First-principles data

compound; system; theory; remark; result
Ru(0001) with 1.0 Cl per nm² on its terrace; etch step *RuO2 + *Cl → RuO2Cl(g) (the Ru is an adatom, and takes Cl from the terrace), 1.01 nm² cell; RPBE//r²SCAN+rVV10; not checked against measurements; ΔE_reaction (product adsorbed, most stable form found) 0.42 eV
decomposition of surface-bound SiH3OC(CH3)(CHC(CH3)(O)) to adsorbed acetylacetonate and adsorbed SiH3 on molybdenum (110); acac: acetylacetonate; r²SCAN+rVV10//rev-vdW-DF2; "not checked against measurements; a lower, chelated state may have been missed"; reaction energy for separately adsorbed reactants and products -0.71 eV